Calculated properties

## P63/mmc Ru(10-10) on Pm-3m ScAl3(100)
r²SCAN+rVV10 results
work of separation W_sep: 4.46 J m-2
closest atomic contact across the interface: 2.34 Å
work function of the film minus that of the substrate: 0.414 eV

## Fm-3m CaF2(111) on I41/a SrZnF4(112)
r²SCAN+rVV10 results
work of separation W_sep: 1.15 J m-2
closest atomic contact across the interface: 1.98 Å
interface dipole: -0.0811 eV

## P-3m1 Ni2In3(01-11) on Pm-3m SrHg(110)
r²SCAN+rVV10 results
work of separation W_sep: 1.57 J m-2
closest atomic contact across the interface: 2.70 Å
work function of the film minus that of the substrate: 1.34 eV

## Fm-3m BaF2(110) on F-43m AlSb(110)
r²SCAN+rVV10 results
work of separation W_sep: 0.971 J m-2
closest atomic contact across the interface: 1.78 Å
interface dipole: -2.83 eV

## Fm3̄m NaI(100)/I4/mmm Rb₂CaH₄(001)
r²SCAN+rVV10 results
work of separation W_sep: 0.313 J m-2
closest atomic contact across the interface: 2.86 Å
interface dipole: 1.78 eV

## Fm3̄m CaF₂(110)/F4̄3m SiGe(110), fit 2
r²SCAN+rVV10 results
work of separation W_sep: 0.613 J m-2
closest atomic contact across the interface: 1.68 Å
interface dipole: -2.10 eV

## I4/mmm Gd₂BiO₂(101)/Pbcn BiVO₄(010)
r²SCAN+rVV10 results
remark: this method failed a lab check: work of separation
work of separation W_sep: 1.10 J m-2

## P3̄m1 Ag₂F(011̄1)/C2/m Ga₂O₃(100), fit 2
r²SCAN+rVV10 results
remark: this method failed a lab check: work of separation
work of separation W_sep: 1.03 J m-2